Formula	Space group	System	Theory	Result
trigonal ordered W0.75Mo0.25Se1.25Te0.75	P3m1, trigonal	neutral Se antisite on the Te site (site 2 of 3), calculated in a cell of 36 atoms	rev-vdW-DF2	average outward breathing displacement of the defect's nearest neighbours -0.054 Å; largest displacement magnitude among host-lattice atoms 0.054 Å
tetragonal LaBiPb2	P4/mmm, tetragonal	-	MACE-MPA-0 (machine-learned potential)	K_0 50 GPa